Formula & Space group & Case & Functional & Result \\
\hline
IrPt4Al5 & P4/m & - & PET-MAD-S 1.6 (machine-learned potential) & elastic constant C11 154.6 GPa; elastic constant C12 188.8 GPa; elastic constant C13 143.7 GPa; elastic constant C33 285.3 GPa; elastic constant C44 96.61 GPa \\
P2Te5 & C2/m & - & optB86b-vdW & density of states within about 0.2 eV of the Fermi level 0.113 states/eV per atom \\
Nb$_2$CrMn & Fm$\bar{3}$m & on the lattice of Nb2CrRu & r²SCAN & net moment 0.2 μB per atom \\
Rh$_4$CuAl$_5$ & P4/mmm & - & PET-OMat-S (machine-learned potential) & lowest optical phonon at the zone centre (negative if imaginary) 72.92 cm⁻¹ \\